Cr6InSi (chromium indium silicide) (space group #200), +2% biaxial strain parallel to (001)
functional: r2SCAN meta-GGA
electronic DOS in a window of about ±0.2 eV centered on the Fermi energy: 0.672 states/eV per atom
average in-plane stress (σ_xx + σ_yy)/2 (tensile > 0): 6.339 GPa